compound & symmetry & method & B$_{0}$ [GPa] \\
\hline
tetragonal NiGa$_{4}$Al & I4/mcm & r²SCAN & 98 \\